trigonal VTi4ZrN6 [P3m1, no. 156] by PET-OMAD-S (machine-learned potential) => wavenumber of the lowest-lying optical phonon at the Brillouin zone centre (negative if imaginary) 111.2 cm^-1
tetragonal ordered Cd0.8Hg0.2Se0.2Te0.8 [I-4, no. 82], +1.2% axial strain in the [110] direction by PET-MAD-S 1.6 (machine-learned potential) => wavenumber of the lowest-lying optical phonon at the Brillouin zone centre (negative if imaginary) 30.49 cm^-1
Mg2Ta2Ti [I4/mmm] by MACE-MPA-0 (machine-learned potential) => wavenumber of the lowest-lying optical phonon at the Brillouin zone centre (negative if imaginary) 50.93 cm^-1
rhombohedral zinc telluride [R-3m, no. 166] by rev-vdW-DF2 => wavenumber of the lowest-lying optical phonon at the Brillouin zone centre (negative if imaginary) 25.21 cm^-1, directionally averaged lattice thermal conductivity κL at 300 K 3.728 W m-1 K-1, lattice thermal conductivity κ⊥ (normal to c) at 300 K 5.139 W m-1 K-1, average lattice thermal conductivity of the isotopically pure crystal at 300 K 3.785 W m-1 K-1; vs observed: ZnTe (F-43m): thermal conductivity 0.18 W/(cm K), or 18 W/(m K) (300 K, lattice part)